## α-cristobalite SiO₂(101) surface with 4.9 single silanol groups per nm², band of the twist of CH2 bonded to C and Si (mixed with the rock of CH3 bonded to C; the lower in wavenumber of 2 such; one mode per cell) at the reacting site after the step O-H* + Si(nPr)(OMe)3 → O-Si(nPr)(OMe)2* + MeOH, cell area 1.6 nm²
r²SCAN+rVV10 results
remark: the product may have lower forms
contrib. of named motion to band: 35 %

## clean Si(001)-2×1, band of the Si-Si stretch of SiH2 bonded to two Si (mixed with the motion of the slab's own bonds; the lower in wavenumber of 2 such; one mode per cell) at the reacting site after the step SiH2(g) → SiH2* (at the two atoms of one dimer (bare Si and bare Si)), 2.4 nm² cell
r²SCAN+rVV10 results
remark: the product may have lower forms; less sure, as it couples to atoms that were held
contrib. of named motion to band: 66 %